Crystal	Symmetry	System	Theory	Remark	Result
ordered W<sub>0.5</sub>Mo<sub>0.5</sub>N	P3m1	neutral Mo vacancy (V<sub>Mo</sub>), 36-site supercell	PBEsol	-	D(E) averaged from about 0.4 eV below to about 0.4 eV above E<sub>F</sub> 0.540 states/eV per atom
W<sub>2</sub>NbTaS<sub>4</sub>Se<sub>4</sub>	P-6m2	-	LDA	-	D(E) averaged from about 0.4 eV below to about 0.4 eV above E<sub>F</sub> 0.405 states/eV per atom
In<sub>9</sub>Ni<sub>2</sub>K	P6/mmm	-	PBEsol	-	D(E) averaged from about 0.4 eV below to about 0.4 eV above E<sub>F</sub> 0.346 states/eV per atom
ZnCu<sub>4</sub>	I4/m	Au substituting for Zn (Au<sub>Zn</sub>), with 16.7% gold	PBEsol	-	D(E) averaged from about 0.4 eV below to about 0.4 eV above E<sub>F</sub> 0.302 states/eV per atom
Si<sub>4</sub>Ge<sub>3</sub>C	P-43m	-	GFN1-xTB (tight binding)	-	D(E) averaged from about 0.4 eV below to about 0.4 eV above E<sub>F</sub> 0.168 states/eV per atom; highest Γ-point phonon frequency of the simulation cell 428.7 cm-1; excess enthalpy over a mechanical mixture of F-43m SiGe and F-43m SiC 138.2 meV atom⁻¹
WNbS<sub>3</sub>Te	P3m1	biaxially strained by +0.8% in the ordered crystal's own (0001) plane	LDA	doubtful	D(E) averaged from about 0.4 eV below to about 0.4 eV above E<sub>F</sub> 0.418 states/eV per atom
MoNbS<sub>4</sub>	P-6m2	neutral S vacancy (V<sub>S</sub>) (next to 3 Nb), 24-site supercell	PBE	-	D(E) averaged from about 0.4 eV below to about 0.4 eV above E<sub>F</sub> 0.270 states/eV per atom
InAlPSb	R3m	neutral Sb-on-P antisite, 28-atom cell	AM05	-	D(E) averaged from about 0.4 eV below to about 0.4 eV above E<sub>F</sub> 0.395 states/eV per atom
diamond-cubic Ge	Fd-3m	-	WC	-	D(E) averaged from about 0.4 eV below to about 0.4 eV above E<sub>F</sub> 0.042 states/eV per atom
GeSi2C2Sn	P3m1	B substituting for C (next to 4 Si), 1 in 8	LAK	-	D(E) averaged from about 0.4 eV below to about 0.4 eV above E<sub>F</sub> 0.064 states/eV per atom
Ga<sub>4</sub>N<sub>2</sub>PAs	P3m1	neutral Ga vacancy (V<sub>Ga</sub>) (next to 3 As and 1 P), 32-site supercell	RPBE	-	D(E) averaged from about 0.4 eV below to about 0.4 eV above E<sub>F</sub> 0.136 states/eV per atom
Ti<sub>5</sub>Se<sub>4</sub>	I4/m	neutral C at an interstitial site (C<sub>i</sub>), 27-site supercell	PBEsol	-	D(E) averaged from about 0.4 eV below to about 0.4 eV above E<sub>F</sub> 0.679 states/eV per atom
Pt<sub>2</sub>S<sub>2</sub>SeTe	P3m1	-	PBE	-	D(E) averaged from about 0.4 eV below to about 0.4 eV above E<sub>F</sub> 0.266 states/eV per atom
tetragonal CsO2	I4/mmm	Ba substituting for Cs, 1 in 8	LDA	doubtful	D(E) averaged from about 0.4 eV below to about 0.4 eV above E<sub>F</sub> 1.175 states/eV per atom
honeycomb IrNa2O3	-	Bi-for-Ir substitution, dopant: Bi, 25%	rSCAN	-	D(E) averaged from about 0.4 eV below to about 0.4 eV above E<sub>F</sub> 0.262 states/eV per atom; degree of spin polarisation around E<sub>F</sub> -55.98 %; net spin magnetic moment per cell 2.057 μB; largest single-site spin moment (m<sub>max</sub>) 0.730 μB
SbGaSe<sub>2</sub>Te	Pm	-	PBE	-	D(E) averaged from about 0.4 eV below to about 0.4 eV above E<sub>F</sub> 0.294 states/eV per atom